formula  space group  case  theory  thermoelectric power (TEP) at 900 K with doping of 1e+18 per cubic centimetre [μV/K]  thermoelectric power (TEP) at 900 K with doping of 1e+19 per cubic centimetre [μV/K]  thermoelectric power (TEP) at 900 K with doping of 1e+20 per cubic centimetre [μV/K]  thermoelectric power (TEP) at 900 K with doping of 1e+21 per cubic centimetre [μV/K]
CuIn2AsTe2  I-4m2  holes  HSE06+SOC  -11  370  214  85